Computed values

With r²SCAN+U, we obtain for LaCuTc2O6 (space group P42/nmc) a calculated band gap of 0.51 eV. Calculations on Ge3Se4 (space group R-3m) with r²SCAN+rVV10 yield a volume of 22.1 Å³/atom. With r2SCAN, we obtain for Zr3O (space group P6222) a calculated band gap of 0.00 eV. Calculations on Cu2MnSnO4 (space group P2/m) (start: HSE06) with spin-polarised G₀W₀@HSE06 (with r²SCAN+U's spin-orbit coupling added) yield a band gap by G0W0 from HSE06 with spin-orbit coupling of 2.43 eV, a splitting of the conduction edge between the spins by G0W0 from HSE06 with spin-orbit coupling of 0.00 eV and a margin from the conduction edge up to the lowest empty d level by G0W0 from HSE06 with spin-orbit coupling of 3.87 eV. Calculations on Sr4ScV3O12 (space group Im-3m) with r2SCAN (remark: the magnetic order is undecided) yield a largest atomic moment of 0.58 μB, a magnetisation of 0.00 T, a size of the spin polarisation at Fermi level of 0.00 % and a lead of parallel spins over the best other order of -3 meV per magnetic atom. Calculations on MgSc2S4 (space group Cmc21) with r2SCAN yield a net magnetic moment of 0.00 μB/atom. With r2SCAN, we obtain for Ta3Ni2Ga (space group P4/mmm) a volume of 14.8 Å³/atom. With r2SCAN, we obtain for the (111) surface plane of ScTaCo6 (space group Fm-3m) a surface energy of 2.14 J/m2.